First-principles data

the reaction Rh(CH2CHCH)(CO)2* → Rh(CO)2* + CH2CHCH* on Rh(111) | rev-vdW-DF2 (remark: DFT didn't follow the whole path) | Rh–C distance in the transition state, breaking bond: 3.49 Å | magnitude of the TS imaginary frequency with the slab atoms held fixed: 79 1/cm | Bader charge on the adsorbate in the transition state (net): -0.57 e | ZPVE correction to the forward barrier height: -0.07 eV